Computed values

[PBEsol] Al3Nb (I4/mmm), antisite disorder, D022 structure, long-range order parameter 0.00, where 1 is ordered and 0 random (remark: a cell changed shape, which a film might not allow): typical distance from Nb to the nearest Nb = 2.84 Å, typical distance from Nb to the nearest Al = 2.76 Å, typical distance from Al to the nearest Al = 2.77 Å